PET-OMAD-S (machine-learned potential) run on SrYRu2Ge2 (P4mm) finished: formation enthalpy = -0.6 eV atom⁻¹
r²SCAN run on MgIrSb (F-43m) finished: lowest ω_opt(Γ) (< 0 if imaginary) = 150.7 cm-1